Computed values

* cubic AlGaPdRu (F4̄3m): DFT-PBEsol (remark: without LO-TO splitting) highest optical phonon frequency at Γ 291 1/cm
* TaSn (I4/mmm), on the lattice of VSn: DFT-PBEsol mean nearest-neighbor separation 2.656 angstrom, mean Ta-site bond distance (CN = 13) 2.894 angstrom
* InGeGaTe3 (I4mm), +2% biaxial strain in the (100) plane: DFT (LDA) volume 27 Å³/atom
* trigonal FrLi₃S₂ (P3̄m1), -2% equibiaxial strain in (101̄0): DFT-PBEsol strain energy 1.020 meV atom⁻¹, ⟨σ_∥⟩ (tension positive) -0.258 GPa
* trigonal GeSiV (P3₂12): PET-OMat-S (machine-learned potential) (remark: without LO-TO splitting) highest optical phonon frequency at Γ 358 1/cm
* monoclinic CaMgO₆WY (Cm): DFT-PBEsol DOS within ~0.2 eV of E_F 0.489 states/eV per atom
* monoclinic BCuOSe (Cc): DFT-PBEsol (remark: without LO-TO splitting) highest optical phonon frequency at Γ 1142 1/cm
* Au3Cd2 (I4/mmm), on the lattice of Au3Ag2: r²SCAN+SOC DOS within ~0.2 eV of E_F 0.278 states/eV per atom
* tetragonal ordered In₂Sb₀.₅As₀.₅Bi (I4̄): DFT-PBEsol lowest zone-centre optic mode frequency (negative when imaginary) 27.03 1/cm
* cubic LiPRhY (F4̄3m): DFT-PBEsol orientationally averaged effective hole mass (harmonic average) 0.316 m0, Voigt–Reuss–Hill shear modulus 31.70 GPa, polycrystalline Young's modulus (Hill) 87.39 GPa, single-crystal elastic constant C11 162.2 GPa, single-crystal elastic constant C12 98.48 GPa
* monoclinic AlIrLi₂O₄ (P2/m), -1% equibiaxial strain in (100): DFT-HSE06 calculated E_gap 3.2 eV
* vanadium aluminium carbide MAX phase, ε_[11̄00] = +3%, uniaxial: DFT-r2SCAN (remark: without LO-TO splitting) highest optical phonon frequency at Γ 703 1/cm
* tetragonal O₈ScV₂Y (I4̄): r²SCAN+D3(BJ) largest normal-mode wavenumber at the simulation cell's Brillouin-zone center 846.9 1/cm, formation energy referenced to the I41/a phases of ScVO₄ and YVO₄ 13.22 meV atom⁻¹
* tetragonal titanium(IV) telluride (I4/mmm): DFT-HSE06 (remark: doubtful: it includes the strain energy of another functional's geometry) enthalpy of formation -0.4 eV atom⁻¹; vs experimental value: TiTe2 (P-3m1): formation enthalpy = -50.9 kcal/mol
* tetragonal ordered Mg₀.₅Zn₀.₅O (I4₁/amd), -1.5% equibiaxial strain in (001): G0W0+BSE real part of the complex refractive index at 589 nm with excitonic effects 1.934
* tetragonal CoSiTa₄ (I422), ε_[110] = -1.6%, uniaxial: DFT-HSE06 DOS within ~0.2 eV of E_F 0.699 states/eV per atom, strain energy 4.152 meV atom⁻¹, applied uniaxial stress (σ > 0 for tension) -5.392 GPa